Calculated properties

TaWMo2C4 (P3m1)
functional: LDA
average DOS within approximately ±0.2 eV of the Fermi level: 0.330 states/eV per atom

WTiSeS3, 2D sheet
functional: LDA
average DOS within approximately ±0.2 eV of the Fermi level: 0.572 states/eV per atom

hafnium zirconium molybdenum silicide (HfZr3Mo2Si4) (#38)
functional: PBEsol
average DOS within approximately ±0.2 eV of the Fermi level: 0.349 states/eV per atom

vanadium rhenium silicide (V3Re4Si) (#47)
functional: r2SCAN+rVV10
average DOS within approximately ±0.2 eV of the Fermi level: 0.488 states/eV per atom

niobium sulfide (NbS) (#194), starting prototype: wurtzite
functional: r²SCAN
remark: doubtful
average DOS within approximately ±0.2 eV of the Fermi level: 1.060 states/eV per atom

Hf3VRh4 (I4/mmm)
functional: HSE06
average DOS within approximately ±0.2 eV of the Fermi level: 0.462 states/eV per atom
spin polarization around the Fermi energy: 27.45 %
largest atomic spin magnetic moment: 2.405 μ_B

Mg-Ir-Rh-Al compound MgIrRhAl (#216), +2% isotropic strain within the (001) plane
functional: optB88-vdW
average DOS within approximately ±0.2 eV of the Fermi level: 0.285 states/eV per atom
⟨v_F⟩: 8.806 10⁵ m/s
energy difference ΔE with respect to the unstrained lattice: 10.82 meV atom⁻¹
average in-plane stress (tensile positive): 5.824 GPa

zirconium ruthenium platinum silicide (Zr2RuPt3Si4) (#115), 15 GPa
functional: LAK
average DOS within approximately ±0.2 eV of the Fermi level: 0.312 states/eV per atom

CuAl2Se4 (R-3m)
functional: r2SCAN+D3(BJ)
remark: doubtful
average DOS within approximately ±0.2 eV of the Fermi level: 0.336 states/eV per atom

Nb-Ir-Pd-In compound Nb3IrPdIn3 (#174)
functional: MS-B86bl
average DOS within approximately ±0.2 eV of the Fermi level: 0.689 states/eV per atom

Hf-Rh-Zn compound Hf2Rh2Zn (#71)
functional: r²SCAN
average DOS within approximately ±0.2 eV of the Fermi level: 0.676 states/eV per atom

Ta2MoSiC4 (#156)
functional: AM05
average DOS within approximately ±0.2 eV of the Fermi level: 0.524 states/eV per atom

Nb-W-Mo compound NbW4Mo (#12)
functional: LDA
average DOS within approximately ±0.2 eV of the Fermi level: 0.423 states/eV per atom

manganese telluride (MnTe2) (#64), -0.8% isotropic strain within the (001) plane
functional: rev-vdW-DF2
average DOS within approximately ±0.2 eV of the Fermi level: 0.719 states/eV per atom
spin polarization around the Fermi energy: -19.56 %
largest atomic spin magnetic moment: 2.829 μ_B
E_MCA (positive: easy axis, negative: easy plane): 0.606 meV atom⁻¹
magneto-crystalline anisotropy energy (MAE) per volume (positive values favour an easy axis): 3.813 MJ/m³
orbital moment of the most magnetic element: 0.070 μ_B
measured: unstrained MnTe2 (pyrite, Pa-3): ordered moment 5 μB (for Mn)

MnB (Cmcm), -1.6% biaxial strain in the (010) plane
functional: HISS
average DOS within approximately ±0.2 eV of the Fermi level: 0.225 states/eV per atom
spin polarization around the Fermi energy: -10.37 %
largest atomic spin magnetic moment: 2.806 μ_B

fcc Rh
functional: LDA
average DOS within approximately ±0.2 eV of the Fermi level: 1.313 states/eV per atom
⟨v_F⟩: 6.066 10⁵ m/s